Simulation summary

| crystal | space group | case | functional | average coefficient of linear thermal expansion between 300 K and 1600 K from MD simulations using a universal machine-learning potential [ppm/K] |
|---|---|---|---|---|
| tetragonal Cu2HfSi2 | I4/mmm | temperature: 1600 | PET-MAD, by classical dynamics | 16.5 |
| cubic BeNi2Si | Fm-3m | temperature: 1600 | PET-MAD, by classical dynamics | 17.3 |